DFT results

YLaSi₂O₇ (C2)
functional: PBEsol
mean distance d_avg of the 6 nearest atoms from the La site: 2.419 Å

YLaTaNbO₈ (P2)
functional: r2SCAN
mean distance d_avg of the 6 nearest atoms from the La site: 2.436 Å

LiLaO₂ (C2/m)
functional: PBEsol
mean distance d_avg of the 6 nearest atoms from the La site: 2.427 Å

LaScHf₂O₇ (C2)
functional: PBEsol
mean distance d_avg of the 6 nearest atoms from the La site: 2.400 Å